First-principles data

## wurtzite AlN with Mg on 25% of the cation sites and Hf on 25% of the cation sites, with the dopants filling whole columns along c, stress-free, Al24Mg12Hf12N48 cell
LDA results
static permittivity perpendicular to c (at fixed strain): 9.41
static permittivity along c (at fixed strain): 17.18

## ZnO (wurtzite), Na content 8.33% and B content 8.33% of cation sites, stress-free, one quasi-random Zn40Na4B4O48 cell
PBEsol results
remark: not checked against measurements
static permittivity perpendicular to c (at fixed strain): 9.96
static permittivity along c (at fixed strain): 11.42